## monoclinic hafnium oxide, (Cu_i + Ba_Hf) complex, charge +1, spin 1, about C1 symmetry, nucleus: Cu with 4 O at 1.90 to 1.93 Å and 2 Hf at 2.55 to 2.56 Å, part of the defect and with the most spin
r2SCAN on HSE06 geometries results
remark: transition-metal guests' couplings missed their lab check; much of the isotropic part may be the PAW potential's error; the orbital term is left out, and may be large
A_iso(⁶³Cu): -178 MHz

## B4 zinc oxide, (S_O + Cu_Zn) complex, charge 0, spin 1/2, about Cs symmetry, nucleus: Cu with 3 O at 1.91 to 2.12 Å and 1 S at 2.22 Å, part of the defect and with the most spin
r2SCAN on HSE06 geometries results
remark: transition-metal guests' couplings missed their lab check; much of the isotropic part may be the PAW potential's error; the orbital term is left out, and may be large
A_iso(⁶³Cu): -161 MHz

## diamond cubic Si (space group Fd-3m), interstitial Cu, charge 0, spin 1/2, about Td symmetry, nucleus: Cu with 10 Si at 2.42 to 2.76 Å, part of the defect and with the most spin
DD-PBE0 on HSE06 geometries results
remark: transition-metal guests' couplings missed their lab check; probably depends on the cell's size
A_iso(⁶³Cu): 1443 MHz
axial hyperfine parameter b of copper-63 (A∥ = a_iso + 2b): 0.00 MHz